Calculated properties

Calculations on Al₃Zn₅Sr₂ [P-4m2] with r²SCAN yield a hyperbolic window width of 0.00 eV and an average interband contribution to Im(ε) in the 800–2500 nm range of 30.
Calculations on Sc5Ni2PtIn2 [P4/mbm] with r²SCAN yield a hyperbolic window width of 0.00 eV and an average interband contribution to Im(ε) in the 800–2500 nm range of 41.
With r2SCAN+U, we obtain for Nb₂Ti₂BaO₆ [P4/mmm] a hyperbolic window width of 0.25 eV and an average interband contribution to Im(ε) in the 800–2500 nm range of 10.
Calculations on Zn₂AuLa₂ [C2/m] with r²SCAN yield a hyperbolic window width of 0.00 eV and an average interband contribution to Im(ε) in the 800–2500 nm range of 47.